Simulation summary

Compound  Space group  Case  Method  Remark  Result  experimental value
Li2VBiO6  R3  on the lattice of Li2NbBiO6  DFT-PBEsol  -  calculated E$_{g}$ 1.23 eV  -
GeSi$_{3}$  R3m, rhombohedral  +1.5% (0001) biaxial strain  HSE06@PBE  -  calculated E$_{g}$ 0.98 eV  -
Mo$_{2}$SeTe$_{3}$  -  two-dimensional (2D) nanosheet  PBE+D3(BJ)  -  electronic DOS in a window of about ±0.2 eV centered on the Fermi energy 0.328 states/eV per atom  -
GaAl4As5  Imm2  +1% uniaxial strain along [001]  DFT-PBE  -  strain energy 0.552 meV/atom; uniaxial stress σ (positive in tension) 0.756 GPa  -
AuAlSe2  P63/mmc  -  DFT-PBE  -  Debye temperature from elastic constants 212.1 K  -
MgMnS$_{2}$  C2/m, monoclinic  [001], [010] shear strain component = +2.25%  PET-OMat-S (machine-learned potential)  doubtful: it relaxed to a cell whose proportions differ from the given one's by over 8%  strain energy 0.807 meV/atom; tangential stress 0.634 GPa  -
Hf$_{4}$Co$_{7}$Ge$_{6}$  Im-3m, cubic  -4.5% biaxial strain parallel to (001), zero out-of-plane strain  DFT-PBE  -  electronic DOS in a window of about ±0.4 eV centered on the Fermi energy 0.422 states/eV per atom; strain energy 84.91 meV/atom; average of the two in-plane principal stresses (tension taken as positive) -23.76 GPa  -
MgCd$_{2}$ZnS$_{4}$  P3m1, trigonal  +1% [1-100] uniaxial strain  DFT-PBEsol  -  m$_{e}$* 0.17 m_e  -
HfZr$_{2}$TiSe$_{8}$  R3m, rhombohedral  under 6 GPa  DFT-PBEsol  -  mean atomic volume 19.4 A^3/atom  -
ZrMnAuIn  P4mm, tetragonal  +1% (110) biaxial strain  SevenNet-l3i5 (machine-learned potential)  doubtful: it relaxed to a cell whose proportions differ from the given one's by over 8%  strain energy 1.526 meV/atom; average of the two in-plane principal stresses (tension taken as positive) 1.291 GPa  -
orthorhombic sodium tetrafluoroborate  -  -1% (001) biaxial strain  HSE06@PBE  -  calculated direct gap E$_{g}$,dir 10.40 eV  -
tin selenide (SnSe)  -  two-dimensional (2D) nanosheet, in-plane strain: -1%, biaxial  DFT-r2SCAN  doubtful: it relaxed to a cell whose proportions differ from the given one's by over 8%  strain energy 1.395 meV/atom; avg. in-plane σ$_{2D}$ (tension > 0) -0.468 N/m  -
InAlPSb  P3m1, trigonal  -  optB86b-vdW  -  electronic DOS in a window of about ±0.2 eV centered on the Fermi energy 0.085 states/eV per atom  -
Sc$_{2}$LuAlO$_{6}$  R3, rhombohedral  -  DFT-PBE  -  mean atomic volume 11.6 A^3/atom  -
CuCo7  P4/mmm  -1% biaxial strain in the (001) plane  DFT-PBE  -  mean atomic volume 10.9 A^3/atom  -
BaAu$_{5}$  P6/mmm, hexagonal  -  DFT-PBEsol  -  cell parameter a 5.712 Å; cell length c 4.532 Å; ρ 14.55 g cm⁻³; average nearest-neighbor distance 2.885 Å  a = 5.69, c = 4.54 Å (CaZn5 type)
Cu$_{6}$AlGe  Pmm2, orthorhombic  -  DFT-PBEsol  -  mean atomic volume 12.1 A^3/atom  -
Mg$_{2}$TiB$_{6}$  Cmmm, orthorhombic  -  revTPSS  -  electronic DOS in a window of about ±0.2 eV centered on the Fermi energy 0.213 states/eV per atom  -
Ga$_{2}$AsBi  P-4m2, tetragonal  -0.75% (110) biaxial strain  DFT-PBE  -  perpendicular strain ε$_{⊥}$ along the (110) normal 0.636 %  -
wurtzite magnesium selenide  -  -  PBE+D3(BJ)  without LO-TO splitting  highest optical phonon frequency at Γ 298 1/cm  -
BeHgZn2Te4  P-4m2  Pmm2 order with 57% unlike pairs  PET-OMat-S+D3(BJ) (machine-learned potential)  -  E − E(Pmm2 order, 29% unlike pairs) 2.427 meV/atom  -
Ti$_{3}$InN$_{4}$  Pm-3m, cubic  -  DFT-PBE  -  polycrystalline P-wave velocity 8.254 km/s; S-wave velocity of the polycrystalline material 4.733 km/s; Debye temperature from elastic constants 714.5 K  -
Cd$_{4}$S$_{3}$Se  Pm, monoclinic  -  DFT-r2SCAN  -  static k value 9.2  -
B2NP  P3m1  +1% uniaxial strain along [0001]  HSEsol  -  calculated direct gap E$_{g}$,dir 1.718 eV  -
tantalum nitride (TaN)  P6$_{3}$mc, hexagonal  -  r2SCAN+rVV10  doubtful  mean Fermi speed 2.503 10⁵ m/s  -
ZnHgI$_{4}$  P-4m2, tetragonal  -2.4% strain along the [100] axis, no transverse cell relaxation  PBE+D3(BJ)  -  average nearest-neighbor distance 2.725 Å; distance from iodine to the closest atom in its first coordination shell 2.629 Å; distance from iodine to the furthest atom in its first coordination sphere 2.816 Å  -
trigonal Se  P3221  -0.5% biaxial strain in the (0001) plane  LDA+SOC  -  calculated E$_{g}$ 0.68 eV  unstrained Se (gray, helical chains, P3121): band gap = 1.84 eV
CaCdPI  Pmm2, orthorhombic  under 1 GPa  DFT-PBE  -  calculated E$_{g}$ 1.28 eV  -
BaPd$_{2}$Sb$_{2}$  P4/mmm, tetragonal  +2% (001) biaxial strain  CHGNet 0.3.0 (machine-learned potential)  -  mean atomic volume 26.9 A^3/atom  -
cadmium manganite (CdMn$_{2}$O$_{4}$)  I4$_{1}$/a, tetragonal  -  r2SCAN0  not the ground state  magnetic moment per atom 1.14 μB per atom  -
TaGaB$_{4}$  Pmmm, orthorhombic  -  DFT-PBEsol  doubtful: it includes the strain energy of another functional's geometry  formation energy per atom -0.06 eV atom⁻¹  -
KVS2  R3m  -  DFT-PBE  doubtful: it includes the strain energy of another functional's geometry  formation energy per atom -0.99 eV atom⁻¹  -